LaBiAl2O6 (space group I-42m), uniaxial strain ∥ [001]: -0.5%
functional: GGA-PBEsol
harmonic average of the effective mass of holes over crystal directions: 1.244 m_0
E_strained − E_unstrained: 0.245 meV/atom
longitudinal stress in uniaxial tension (+) or compression (−): -1.264 GPa